Calculated properties

1. SbB5P6 (space group Cm): GFN1-xTB (tight binding) V/N 14.1 Å^3/atom